- BaCr2GaO8 in P-3, spins ferromagnetic: PBEsol ΔH$_f$ -2.13 eV atom⁻¹
- Co$_4$Ta$_5$W in P4/mmm, under an applied pressure of 3 GPa: r2SCAN+rVV10 near-Fermi-level density of states (DOS, window half-width ≈ 0.2 eV) 1.016 states/eV per atom